We ran GLLB-SC on SnZr$_{2}$S$_{3}$Se$_{3}$ (space group P3m1) and found that its direction-averaged hole mass m$_{h}$ (harmonic mean) is 0.414 m₀. We ran vdW-DF-cx on BiSb$_{3}$P$_{4}$O$_{4}$ (space group P1) and found that its direction-averaged hole mass m$_{h}$ (harmonic mean) is 0.273 m₀. When AlB$_{3}$As$_{2}$P$_{2}$ (space group Fmm2) is calculated with DFT (r2SCAN), the direction-averaged hole mass m$_{h}$ (harmonic mean) is 0.246 m₀, the highest Gamma-point phonon wavenumber of the calculated cell is 697.9 cm^-1 and the alloy formation enthalpy from the P$\bar{4}$m2 parent compounds B$_{2}$AsP and Al$_{2}$AsP is 188.2 meV atom⁻¹. We ran DFT-LDA on yttrium scandium indium nitride (YSc$_{2}$InN$_{4}$) (space group P4/mmm) (remark: doubtful) and found that its direction-averaged hole mass m$_{h}$ (harmonic mean) is 0.539 m₀.